| Compound | Symmetry | System | Method | Remark | Result |
|---|---|---|---|---|---|
| trigonal LiPb4GdTh6Cl36 | P-3, trigonal | - | r²SCAN+rVV10 | - | rigidity modulus 8 GPa; Young's modulus 21 GPa |
| orthorhombic CsPt2Ge2 | Fmmm, orthorhombic | - | r²SCAN | - | bulk modulus K 36 GPa |
| MgCrTi2N4 | I-4m2 | - | r²SCAN | - | E_form -1.46 eV/atom |
| tetragonal In8AlAs9 | I-4m2, tetragonal | - | r²SCAN+rVV10 | - | cell volume per atom 27.4 Å³/atom |
| Ba2La8Al2O3Te2 | I4/mmm | - | r²SCAN+rVV10 | the magnetic order is undecided | max. atomic moment 0.03 Bohr magnetons; saturation magnetisation μ_0M_s 0.02 T; absolute DOS spin polarization at EF 1 % |
| hexagonal TbNi4B | P6/mmm, hexagonal | - | r²SCAN | - | E_form -0.48 eV/atom |
| orthorhombic dipotassium pentafluoroaluminate | Cmcm, orthorhombic | - | r²SCAN | - | rigidity modulus 17 GPa; Young's modulus 45 GPa |
| orthorhombic MgCd2O3 | Cmc21, orthorhombic | - | r²SCAN | - | bulk modulus K 111 GPa |
| (101) orthorhombic NaSr5Zn6O12 surface | Pmn21, orthorhombic | - | r²SCAN | - | surface energy σ 0.85 J m-2 |
| GaAlAs2O8 | P-31m | - | r²SCAN+rVV10 | - | electron effective mass m* 0.30 m_e |
| orthorhombic ScHf4TaO12 | Cmm2, orthorhombic | - | HSE | - | total magnetic moment per atom 0.00 μB per atom |
| cubic Cs2KLuH6 | Fm-3m, cubic | - | r²SCAN | - | rigidity modulus 13 GPa; Young's modulus 31 GPa |
| tetragonal bismuth sesquioxide | P-4, tetragonal | - | r²SCAN+D4 | - | total magnetic moment per atom 0.00 μB per atom |
| cubic Y3Al3Mo2O12 | Ia-3d, cubic | - | r²SCAN+U | - | rigidity modulus 78 GPa; Young's modulus 203 GPa |
| trigonal Sr7Mg5Cd12As16 | P-3m1, trigonal | - | r²SCAN+rVV10 | - | total magnetic moment per atom 0.00 μB per atom |
| orthorhombic La3Ru2Cu | Pnma, orthorhombic | - | r²SCAN | - | total magnetic moment per atom 0.00 μB per atom |
| orthorhombic Nb6Si5 | Ibam, orthorhombic | - | r²SCAN | - | rigidity modulus 116 GPa; Young's modulus 290 GPa |
| tetragonal ZrTaIr2GeSb | P-4m2, tetragonal | - | r²SCAN | - | E_form -0.86 eV/atom |
| Sc2Hf3Ir3Cu2Sn2Sb3 | Imm2 | - | r²SCAN | - | total magnetic moment per atom 0.00 μB per atom |
| rhombohedral BaYS2 | R-3m, rhombohedral | - | GGA-PBEsol | - | density ρ 4.85 g cm⁻³; energy relative to competing phases 5 meV per atom; density of states at the Fermi level 0.36 per eV per atom |
| Co3Ir | P2/m | - | r²SCAN | - | E_form 0.05 eV/atom |
| triclinic Hf2SnV5S12 | P-1, triclinic | - | r²SCAN | - | density ρ 4.54 g cm⁻³; energy relative to competing phases 47 meV per atom; E_coh 5.05 eV/atom |
| tetragonal Ba3Hf2O7 | I4/mmm, tetragonal | - | DD-RSH-CAM with spin-orbit coupling | - | calculated excess of the smallest direct bandgap over the fundamental bandgap at the DD-RSH-CAM level 0.11 eV |
| monoclinic SrP3 | C2/m, monoclinic | - | r²SCAN | - | bulk modulus K 51 GPa |
| (10-10) hexagonal TiTcSi surface | P-62m, hexagonal | - | r²SCAN | - | surface energy σ 2.91 J m-2 |
| Ru2MnSn | Fm-3m | - | r²SCAN | - | rigidity modulus 109 GPa; Young's modulus 277 GPa |
| Zn3Al | P63/mmc | - | r²SCAN+rVV10 | - | density ρ 6.23 g cm⁻³; energy relative to competing phases 71 meV per atom; E_coh 2.13 eV/atom; density of states at the Fermi level 0.29 per eV per atom |
| SrNd2Al2O7 | I4/mmm | - | HSE06 with spin-orbit coupling where it matters, at 300 K | without spin-orbit coupling | conduction-band DOS effective mass from HSE06 0.58 m_e |
| monoclinic ZnInO(PO4) | C2/c, monoclinic | - | r²SCAN+rVV10 | - | bulk modulus K 151 GPa |
| Mg2Ta2Mo3N8 | Cmcm | (111) surface | r²SCAN | - | surface energy σ 2.43 J m-2 |
| monoclinic YSc3Hf5Ge8Se24 | Cm, monoclinic | - | r²SCAN+D4 | - | E_form -1.12 eV/atom |
| (102) tetragonal SrCoGa6 surface | P4/mmm, tetragonal | NM calculation | r²SCAN | - | surface energy σ 0.95 J m-2 |